Relaxed structures from a DFT study of Cl on Te's site at the Te core of the 30° Shockley partial in ZnTe (F-43m)

They can include metastable forms and reference structures, such as a clean host or a free molecule. Learned potentials proposed many of the starting structures, and made any amorphous part.

The defect in the dipole's cell (ClTe287Zn288, net moment 1 μB), relaxed in r2SCAN:
576
Lattice="23.1802 -21.2111 1.0321 21.8721 21.2111 -1.1864 0 0 17.2967" pbc="T T T"
Te 11.875 10.105 -0.553
Zn 29.39 11.065 -0.538
Te 29.384 13.692 -0.505
Te 16.929 6.586 -0.379
Te 24.458 6.615 -0.353
Zn 26.938 7.519 -0.421
Te 19.408 10.123 -0.377
Te 26.909 10.156 -0.439
Zn 14.382 10.988 -0.442
Zn 21.906 11.013 -0.379
Te 14.41 13.654 -0.435
Te 21.914 13.661 -0.354
Zn 16.921 14.532 -0.359
Zn 24.411 14.555 -0.394
Zn 24.528 3.971 -0.269
Zn 19.428 7.471 -0.347
Te 24.442 17.199 -0.321
Zn 19.496 18.09 -0.26
Te 27.198 -0.458 -0.062
Zn 22.229 0.434 -0.076
Zn 29.646 0.446 -0.097
Zn 14.748 0.352 -0.024
Zn 19.898 -3.095 0.099
Zn 27.423 -3.102 0.145
Te 17.42 -3.979 0.155
Te 30.062 -7.502 0.294
Te 32.594 -3.902 0.26
Zn 12.478 -3.097 0.326
Zn 32.566 -6.585 0.373
Zn 10.005 -6.634 0.574
Te 9.993 -4.016 0.599
Zn 35.146 -3.118 0.653
Zn 33.154 0.737 0.709
Te 40.162 -4.023 0.756
Zn 5.063 -3.111 0.774
Te 5.218 -0.469 0.931
Te 42.834 -0.463 0.912
Te 35.451 -0.474 0.999
Zn 2.764 0.449 1.046
Zn 40.37 0.449 0.971
Te 40.555 3.096 1.186
Zn 5.553 3.921 1.322
Zn 35.662 4.077 1.315
Te 35.674 6.699 1.398
Te 33.185 3.236 1.544
Zn 8.119 7.428 1.531
Te 10.661 2.93 1.618
Zn 30.653 7.593 1.609
Te 30.646 10.213 1.616
Te 13.144 6.549 1.691
Te 28.196 6.642 1.735
Te 15.643 10.109 1.731
Zn 25.655 11.031 1.731
Zn 28.143 14.563 1.673
Zn 13.174 3.877 1.754
Zn 28.25 4.003 1.784
Te 20.704 6.604 1.823
Zn 15.649 7.446 1.77
Zn 23.194 7.492 1.806
Te 23.164 10.138 1.781
Zn 18.147 10.995 1.782
Te 18.168 13.651 1.803
Te 25.65 13.672 1.759
Zn 20.671 14.542 1.815
Te 18.287 3.073 1.887
Te 25.791 3.086 1.899
Zn 20.775 3.957 1.905
Te 20.722 17.193 1.891
Zn 23.226 18.096 1.86
Te 31.081 -0.382 2.019
Zn 11.29 0.378 2.007
Te 23.491 -0.455 2.105
Zn 18.495 0.434 2.099
Zn 25.955 0.445 2.081
Te 16.035 -0.468 2.155
Te 26.178 -18.117 2.301
Zn 21.185 -17.213 2.318
Te 21.167 -3.979 2.271
Te 28.745 -3.959 2.325
Zn 16.171 -3.103 2.322
Zn 23.655 -3.1 2.261
Zn 31.239 -3.029 2.336
Te 21.252 -14.566 2.393
Te 28.771 -14.624 2.439
Zn 23.758 -13.683 2.382
Te 23.777 -11.031 2.4
Zn 26.284 -10.158 2.425
Zn 18.778 -10.141 2.43
Te 18.746 -7.501 2.404
Te 26.276 -7.501 2.382
Zn 21.237 -6.623 2.36
Zn 28.782 -6.623 2.433
Zn 16.298 -13.651 2.474
Te 31.308 -11.101 2.529
Te 16.285 -11.018 2.506
Zn 13.75 -6.653 2.519
Te 13.713 -4.027 2.459
Zn 33.805 -10.191 2.62
Te 33.819 -7.512 2.56
Zn 11.276 -10.144 2.67
Te 11.259 -7.52 2.707
Zn 36.34 -6.672 2.755
Te 36.395 -4.007 2.83
Zn 8.726 -3.143 2.751
Te 6.252 -4.01 2.931
Zn 38.924 -3.126 2.922
Cl 8.665 -0.736 2.864
Te 39.11 -0.465 3.122
Zn 6.512 0.334 3.102
Zn 44.077 0.453 3.085
Te 1.485 -0.46 3.175
Zn 36.669 0.506 3.173
Zn 39.344 4.011 3.361
Te 6.851 2.972 3.469
Te 36.843 3.132 3.467
Zn 34.426 7.571 3.577
Zn 9.4 3.837 3.741
Zn 31.916 4.088 3.715
Te 9.373 6.523 3.721
Te 31.93 6.709 3.736
Zn 11.877 7.439 3.833
Te 11.879 10.117 3.772
Zn 29.389 11.068 3.791
Te 29.379 13.695 3.824
Te 16.936 6.593 3.948
Zn 26.937 7.517 3.9
Te 19.411 10.127 3.948
Te 26.909 10.155 3.886
Zn 14.387 10.994 3.884
Zn 21.909 11.014 3.946
Te 14.412 13.658 3.893
Zn 24.412 14.554 3.935
Te 14.503 3.053 3.969
Te 29.5 3.12 3.962
Zn 17.003 3.938 4.03
Zn 24.529 3.975 4.048
Te 24.458 6.617 3.971
Zn 19.434 7.475 3.978
Te 21.915 13.662 3.971
Zn 16.923 14.536 3.966
Te 24.44 17.198 4.009
Zn 29.723 0.493 4.134
Te 22.055 3.079 4.081
Zn 19.497 18.091 4.066
Te 27.267 -0.449 4.24
Te 12.222 -0.505 4.311
Te 19.768 -0.455 4.268
Zn 14.704 0.413 4.263
Zn 22.235 0.438 4.251
Te 24.943 -3.975 4.437
Zn 19.906 -3.098 4.426
Te 22.414 -18.11 4.471
Zn 24.933 -17.222 4.462
Te 25.002 -14.57 4.539
Te 22.503 -7.5 4.526
Zn 25.002 -6.627 4.53
Te 17.429 -3.987 4.487
Zn 27.441 -3.098 4.456
Te 17.519 -14.559 4.624
Zn 20.017 -13.674 4.563
Zn 27.521 -13.706 4.583
Te 20.025 -11.029 4.587
Te 27.543 -11.045 4.592
Zn 22.523 -10.149 4.559
Te 30.061 -7.505 4.612
Zn 17.491 -6.626 4.569
Te 32.575 -3.901 4.572
Zn 12.423 -3.144 4.588
Zn 30.058 -10.181 4.67
Zn 15.033 -10.15 4.682
Te 15.007 -7.519 4.673
Zn 32.563 -6.59 4.691
Te 12.535 -11.014 4.812
Zn 9.995 -6.623 4.869
Te 9.951 -3.992 4.905
Zn 35.112 -3.139 4.983
Te 40.161 -4.018 5.079
Zn 5.063 -3.119 5.141
Te 5.21 -0.475 5.246
Te 42.826 -0.462 5.237
Te 35.378 -0.457 5.307
Zn 2.754 0.452 5.327
Zn 40.364 0.451 5.298
Te 40.551 3.098 5.51
Zn 5.56 3.925 5.611
Zn 35.689 4.091 5.657
Te 35.674 6.708 5.726
Zn 33.172 0.726 5.832
Te 33.18 3.285 5.899
Zn 8.116 7.446 5.86
Zn 30.669 7.569 5.913
Te 30.653 10.196 5.931
Te 10.709 3.028 5.969
Te 13.163 6.586 6.022
Zn 28.135 14.556 6.009
Zn 13.218 3.922 6.107
Zn 28.245 4.007 6.12
Te 20.707 6.606 6.148
Te 28.201 6.643 6.057
Zn 15.667 7.47 6.098
Zn 23.196 7.492 6.132
Te 15.653 10.128 6.058
Te 23.163 10.136 6.106
Zn 18.157 11.008 6.107
Zn 25.653 11.026 6.057
Te 18.173 13.662 6.129
Te 25.646 13.664 6.086
Zn 20.677 14.551 6.141
Te 18.297 3.076 6.215
Te 25.792 3.083 6.219
Zn 20.783 3.959 6.229
Te 20.726 17.201 6.218
Zn 23.23 18.109 6.191
Te 16.013 -0.457 6.429
Te 23.513 -0.453 6.42
Te 30.962 -0.442 6.384
Zn 10.896 0.402 6.402
Zn 18.483 0.434 6.395
Zn 25.988 0.443 6.383
Te 26.184 -18.116 6.612
Zn 21.183 -17.212 6.641
Te 21.175 -3.976 6.597
Zn 16.15 -3.098 6.63
Zn 23.664 -3.098 6.583
Te 21.25 -14.566 6.716
Te 28.772 -14.616 6.737
Zn 23.756 -13.683 6.701
Te 23.776 -11.031 6.722
Zn 26.283 -10.159 6.743
Te 18.75 -7.5 6.73
Te 26.272 -7.503 6.704
Zn 21.242 -6.622 6.685
Te 28.738 -3.969 6.651
Zn 31.251 -3.11 6.692
Zn 16.304 -13.65 6.801
Te 16.287 -11.019 6.834
Zn 18.781 -10.14 6.755
Zn 13.737 -6.632 6.83
Zn 28.779 -6.634 6.753
Te 13.68 -3.999 6.757
Te 31.306 -11.086 6.851
Zn 33.805 -10.181 6.944
Te 33.818 -7.503 6.883
Zn 11.273 -10.132 6.985
Te 11.247 -7.502 7.016
Zn 36.338 -6.664 7.08
Zn 8.736 -3.094 7.106
Te 36.387 -3.995 7.154
Zn 38.921 -3.125 7.245
Te 6.269 -4.031 7.269
Te 39.091 -0.463 7.445
Zn 6.459 0.461 7.404
Zn 44.083 0.451 7.407
Te 8.795 -0.561 7.515
Te 1.5 -0.447 7.49
Zn 36.654 0.501 7.499
Zn 39.347 4.01 7.689
Te 6.796 3.086 7.804
Te 36.842 3.127 7.803
Zn 34.427 7.58 7.909
Zn 9.372 3.867 8.069
Zn 31.897 4.115 8.09
Te 9.369 6.556 8.05
Te 31.927 6.725 8.071
Te 11.881 10.136 8.097
Zn 29.396 11.056 8.111
Te 29.391 13.684 8.148
Zn 11.876 7.461 8.161
Zn 26.94 7.517 8.226
Te 26.911 10.154 8.21
Zn 14.39 11.009 8.21
Te 14.41 13.674 8.22
Te 14.533 3.064 8.303
Te 29.494 3.118 8.297
Te 16.949 6.607 8.273
Te 24.461 6.615 8.294
Zn 19.445 7.485 8.304
Te 19.419 10.135 8.271
Zn 21.916 11.022 8.271
Te 21.922 13.669 8.295
Zn 16.923 14.545 8.291
Zn 24.418 14.567 8.26
Te 24.456 17.211 8.333
Te 22.056 3.078 8.405
Zn 17.02 3.956 8.361
Zn 24.53 3.972 8.374
Zn 19.493 18.098 8.39
Zn 29.679 0.495 8.53
Te 12.365 -0.488 8.561
Te 19.753 -0.45 8.576
Te 27.241 -0.458 8.575
Zn 14.798 0.421 8.604
Zn 22.229 0.435 8.559
Zn 19.896 -3.094 8.742
Te 22.412 -18.11 8.791
Zn 24.931 -17.219 8.777
Te 17.416 -3.977 8.797
Te 24.941 -3.98 8.763
Zn 27.439 -3.109 8.79
Te 25 -14.568 8.857
Zn 20.018 -13.675 8.888
Zn 27.519 -13.705 8.89
Te 20.025 -11.03 8.912
Te 27.542 -11.042 8.909
Zn 22.525 -10.151 8.884
Te 22.503 -7.503 8.851
Te 30.058 -7.495 8.937
Zn 17.483 -6.618 8.888
Zn 25.002 -6.632 8.856
Te 32.58 -3.91 8.92
Zn 12.423 -3.109 8.928
Te 17.518 -14.56 8.952
Zn 30.052 -10.166 8.99
Zn 15.03 -10.138 9.003
Te 14.997 -7.505 8.985
Zn 32.566 -6.598 9.023
Te 12.532 -11.005 9.13
Zn 10.014 -6.639 9.22
Te 9.974 -4.026 9.253
Zn 35.119 -3.128 9.319
Te 40.156 -4.01 9.405
Zn 5.08 -3.081 9.45
Te 42.813 -0.455 9.557
Te 5.186 -0.431 9.566
Zn 40.342 0.452 9.631
Te 35.37 -0.449 9.65
Zn 2.736 0.461 9.675
Te 40.547 3.098 9.839
Zn 5.516 3.987 9.943
Zn 35.687 4.091 10.001
Te 35.671 6.709 10.056
Zn 33.167 0.727 10.221
Te 33.177 3.287 10.246
Zn 8.101 7.491 10.17
Te 10.703 3.021 10.273
Te 13.163 6.594 10.343
Zn 30.665 7.57 10.257
Te 30.654 10.194 10.259
Zn 28.149 14.581 10.32
Zn 13.198 3.93 10.413
Te 28.198 6.643 10.384
Zn 15.667 7.472 10.42
Te 15.654 10.13 10.379
Te 23.169 10.142 10.43
Zn 18.158 11.009 10.429
Zn 25.659 11.037 10.38
Te 18.175 13.662 10.449
Te 25.659 13.678 10.408
Te 18.305 3.079 10.545
Te 25.786 3.081 10.546
Zn 28.238 4.009 10.461
Te 20.712 6.609 10.474
Zn 23.2 7.496 10.456
Zn 20.678 14.551 10.463
Te 20.727 17.201 10.536
Zn 23.23 18.108 10.508
Zn 20.789 3.962 10.558
Te 23.492 -0.457 10.739
Te 30.954 -0.447 10.727
Zn 11.09 0.376 10.661
Zn 18.503 0.435 10.733
Zn 25.96 0.44 10.716
Te 16.041 -0.456 10.787
Te 26.162 -18.101 10.939
Te 21.165 -3.978 10.915
Zn 23.654 -3.102 10.906
Zn 21.181 -17.213 10.964
Te 21.251 -14.566 11.041
Zn 23.759 -13.684 11.026
Te 23.777 -11.033 11.047
Te 18.744 -7.499 11.049
Te 26.272 -7.506 11.03
Zn 21.236 -6.623 11.006
Te 28.733 -3.973 10.984
Zn 16.157 -3.098 10.959
Zn 31.246 -3.117 11.041
Te 28.758 -14.569 11.068
Zn 16.301 -13.647 11.129
Zn 26.285 -10.164 11.068
Zn 18.778 -10.14 11.078
Zn 28.778 -6.638 11.087
Te 13.692 -3.999 11.08
Te 31.302 -11.053 11.173
Te 16.283 -11.015 11.154
Te 33.821 -7.496 11.215
Zn 13.745 -6.628 11.157
Zn 33.809 -10.172 11.274
Zn 11.28 -10.148 11.319
Te 11.264 -7.524 11.355
Zn 36.338 -6.647 11.411
Te 36.38 -3.979 11.496
Zn 8.793 -3.096 11.471
Te 6.298 -3.997 11.58
Zn 38.915 -3.116 11.573
Zn 6.422 0.494 11.732
Zn 44.077 0.455 11.726
Te 8.839 -0.473 11.754
Te 39.068 -0.455 11.782
Te 1.485 -0.448 11.822
Zn 36.613 0.5 11.897
Zn 39.337 4.011 12.019
Te 6.777 3.115 12.108
Te 36.833 3.133 12.147
Zn 34.423 7.572 12.247
Zn 9.354 3.94 12.346
Te 9.355 6.602 12.35
Te 31.925 6.714 12.404
Te 11.882 10.132 12.423
Zn 29.39 11.07 12.429
Zn 31.901 4.095 12.454
Zn 11.876 7.456 12.485
Te 26.91 10.156 12.533
Zn 14.39 11.003 12.533
Te 14.416 13.665 12.538
Te 29.387 13.695 12.465
Te 14.521 3.063 12.612
Te 29.485 3.118 12.626
Te 16.941 6.603 12.597
Te 24.459 6.616 12.62
Zn 19.439 7.482 12.629
Zn 26.938 7.517 12.554
Te 19.415 10.133 12.596
Zn 21.913 11.02 12.595
Te 21.92 13.667 12.618
Zn 16.927 14.54 12.612
Zn 24.416 14.565 12.58
Te 22.057 3.078 12.734
Zn 17.012 3.952 12.685
Zn 24.531 3.973 12.705
Te 24.453 17.209 12.651
Zn 19.499 18.095 12.709
Te 12.35 -0.483 12.932
Te 19.766 -0.454 12.909
Te 27.221 -0.458 12.898
Zn 14.787 0.436 12.948
Zn 22.235 0.436 12.89
Zn 29.665 0.498 12.861
Te 22.408 -18.107 13.116
Zn 24.923 -17.212 13.107
Te 17.421 -3.983 13.124
Te 24.931 -3.984 13.087
Zn 19.899 -3.097 13.068
Zn 27.426 -3.107 13.12
Te 25 -14.563 13.188
Zn 20.017 -13.676 13.213
Zn 27.517 -13.691 13.233
Te 20.023 -11.03 13.235
Te 27.541 -11.033 13.244
Zn 22.523 -10.154 13.209
Te 22.497 -7.505 13.174
Zn 17.486 -6.622 13.214
Zn 24.997 -6.636 13.182
Zn 12.442 -3.096 13.249
Te 17.517 -14.559 13.277
Zn 30.057 -10.17 13.331
Zn 15.03 -10.141 13.329
Te 15.001 -7.51 13.311
Te 30.06 -7.498 13.27
Te 32.585 -3.901 13.255
Zn 32.565 -6.585 13.353
Te 12.534 -11.013 13.465
Zn 10.013 -6.647 13.539
Te 9.996 -4.03 13.597
Te 40.166 -4.017 13.72
Zn 35.123 -3.051 13.662
Zn 5.08 -3.094 13.761
Te 42.841 -0.46 13.88
Te 5.184 -0.446 13.883
Zn 40.379 0.452 13.934
Te 35.252 -0.396 14.017
Zn 2.736 0.46 13.997
Zn 10.048 0.302 14.066
Te 40.556 3.098 14.159
Zn 5.52 3.974 14.276
Zn 35.647 4.081 14.35
Te 35.671 6.702 14.387
Te 10.595 2.961 14.489
Zn 8.115 7.45 14.523
Te 33.162 3.259 14.596
Zn 30.653 7.593 14.568
Te 30.647 10.214 14.577
Zn 28.139 14.567 14.643
Zn 13.14 3.833 14.722
Te 13.131 6.527 14.662
Te 28.197 6.641 14.709
Zn 15.634 7.438 14.743
Te 15.641 10.105 14.703
Zn 25.654 11.03 14.703
Te 25.65 13.669 14.73
Zn 28.249 4.001 14.806
Te 20.707 6.606 14.798
Zn 23.196 7.492 14.781
Te 23.164 10.137 14.754
Zn 18.146 10.995 14.754
Te 18.169 13.652 14.774
Zn 20.673 14.546 14.786
Zn 23.229 18.105 14.829
Te 18.296 3.074 14.868
Te 25.789 3.083 14.874
Zn 20.781 3.959 14.882
Te 20.724 17.197 14.861
Te 30.888 -0.454 15.041
Zn 25.957 0.442 15.046
Te 16.05 -0.462 15.11
Te 23.489 -0.457 15.071
Zn 18.506 0.431 15.057
Te 21.164 -3.979 15.243
Zn 23.652 -3.102 15.233
Te 26.161 -18.105 15.263
Zn 21.185 -17.212 15.292
Zn 21.236 -6.624 15.332
Te 28.718 -3.982 15.309
Zn 16.153 -3.103 15.279
Zn 33.191 0.736 15.333
Te 21.252 -14.566 15.367
Te 28.762 -14.582 15.402
Zn 23.759 -13.685 15.356
Te 23.774 -11.035 15.374
Zn 26.282 -10.167 15.403
Zn 18.778 -10.14 15.403
Te 18.744 -7.5 15.376
Te 26.265 -7.512 15.358
Zn 28.769 -6.641 15.413
Te 13.692 -4.004 15.414
Zn 31.221 -3.093 15.353
Zn 16.296 -13.65 15.455
Te 31.306 -11.082 15.51
Te 16.284 -11.017 15.48
Te 33.823 -7.504 15.537
Zn 13.745 -6.626 15.478
Zn 33.806 -10.181 15.6
Zn 11.276 -10.137 15.644
Te 11.259 -7.513 15.685
Zn 36.342 -6.661 15.725
Te 36.404 -4 15.793
Zn 8.752 -3.058 15.757
Te 6.282 -4.018 15.898
Zn 38.935 -3.127 15.891
Zn 6.487 0.382 16.041
Te 39.146 -0.474 16.08
Zn 36.695 0.426 16.13
Zn 44.093 0.45 16.061
Te 1.509 -0.451 16.16
Te 8.88 -0.514 16.2
Zn 39.334 4.003 16.336
Te 6.754 3.041 16.435
Te 36.854 3.087 16.449
Zn 9.323 3.779 16.636
Zn 34.421 7.586 16.562
Zn 31.923 4.181 16.748
Te 9.367 6.49 16.692
Te 31.911 6.779 16.723
Zn 11.863 7.425 16.8
Te 14.489 3.013 16.933
Te 29.52 3.105 16.947
Zn 16.973 3.931 16.998
Te 22.053 3.077 17.057
Te 12.342 -0.557 17.171
Te 19.757 -0.452 17.244
Te 22.415 -18.111 17.444
Zn 24.934 -17.222 17.438
Te 24.928 -3.984 17.412
Te 25.002 -14.57 17.516
Zn 20.015 -13.678 17.537
Zn 22.521 -10.154 17.534
Te 22.497 -7.506 17.5
Zn 17.487 -6.618 17.54
Zn 24.995 -6.634 17.507
Te 17.518 -14.565 17.598
Zn 27.523 -13.713 17.57
Te 20.022 -11.032 17.56
Te 27.544 -11.048 17.573
Te 15.002 -7.505 17.636
Zn 30.057 -10.175 17.654
Zn 15.034 -10.136 17.652
Te 12.537 -11 17.787
